| compound | symmetry | method | formation enthalpy [eV per atom] |
|---|---|---|---|
| LaPd2Ge2 | I4/mmm | PET-OMat-S (machine-learned potential) | -0.86 |